Calculated properties

r2SCAN+rVV10 predicts that anatase TiO2 with 1 Sc for Ti and 1 P for Ti in 16 formula units (lowest arrangement found, stress-free, space group P1, the ideal anatase cell's axes a ≤ b) (remark: this method missed its lab check; the cell is polar, so this may be a frozen ferroelectric's response) has a soft-mode frequency along the a axis of 62 cm⁻¹, a soft-mode frequency along the b axis of 75 cm⁻¹, a soft phonon frequency for polarization along c of 310 cm⁻¹, a relative weight of the soft mode in the phonon part of the permittivity (E ∥ a) of 0.32, a Δε_soft/ε_ion along b of 0.12 and a fractional soft-mode contribution to ε_ion along c of 0.22.

HISS predicts that a N interstitial neighboring Ti replacing Hf (Nᵢ–Ti_{Hf}) in monoclinic HfO₂ (P2₁/c, #14) (total magnetic moment 1 μB for q = -2 and 0 μB for q = -3, metastable configuration at q = -2) (remark: one charge is never the lowest (negative U); the same atoms are lower as another defect; the host also self-traps holes; from an extrapolated curve; such barriers missed their lab check, and real ones can be far lower) has a classical h⁺ capture barrier (CCD curve crossing, q_initial = -3) of 0.46 eV.